1. Si3C (P-6m2, No. 187), (11-20) surface plane, 5.1 Å film: DFT-r2SCAN (remark: doubtful) density of states within about 0.2 eV of the Fermi energy 0.302 states/eV per atom
2. Cr4GeC2As (P-6m2, No. 187), (11-20) surface plane, 5.9 Å film: DFT-r2SCAN density of states within about 0.2 eV of the Fermi energy 0.559 states/eV per atom, electron spin polarization in an energy window around EF 14.05 %, maximum local spin moment 2.501 μ_B
3. In3Cu2Co2Sb3 (P3m1, No. 156): DFT-r2SCAN density of states within about 0.2 eV of the Fermi energy 0.429 states/eV per atom
4. AgCu3 (R-3m, No. 166): DFT-r2SCAN density of states within about 0.2 eV of the Fermi energy 0.279 states/eV per atom
5. Au4In2SnSb (I4/mmm, No. 139), (100) surface plane, 14.0 Å film: r2SCAN+D3(BJ)+SOC (remark: doubtful) density of states within about 0.2 eV of the Fermi energy 0.472 states/eV per atom
6. KRh2As2 (I4/mmm, No. 139): r2SCAN+SOC density of states within about 0.2 eV of the Fermi energy 0.309 states/eV per atom
7. MnPd3Ga2 (P4/mmm, No. 123): DFT-r2SCAN density of states within about 0.2 eV of the Fermi energy 0.401 states/eV per atom, electron spin polarization in an energy window around EF -7.77 %, maximum local spin moment 4.235 μ_B
8. WPt2Ni (I4/mmm, No. 139), (100) surface plane, 3.8 Å film: DFT-PBEsol density of states within about 0.2 eV of the Fermi energy 1.256 states/eV per atom